At the hybrid DFT (HSE06) level, substitutional Y on the Mo site with an adjacent H adatom in freestanding single-layer 2H-MoS₂ (remark: the same atoms are lower as another defect; such sites, shapes and spins missed their lab check) shows a Bader charge of the Y atom (charge -1) of 1.76 e, a distance from the H atom to its nearest neighbour, S (charge -1) of 1.35 Å, a height of the H atom above the sheet's outer atomic plane (charge -1) of 1.19 Å, a Bader charge of the H atom (charge -1) of 0.06 e, a net spin moment (charge -2) of 0.0 μB and a distance from the Y atom to its nearest neighbour, S (charge -2) of 2.58 Å.

According to r2SCAN+rVV10, a top Y atom (originally bonded to 5 O) carrying 1 dmae (the surface has 1 H on its O atoms; dmae = 2-dimethylaminoethoxide) on bare bixbyite Y2O3(111) (1.94 nm² cell) (remark: a state may be metastable) has a Bader charge of the Y atom of 2.20 e, a total Bader charge of the ligands of -0.80 e, an outward displacement of the Y atom of 0.05 Å, a length of the Y atom's shortest bond to the surface of 2.16 Å and a number of the Y atom's remaining bonds to the surface of 4.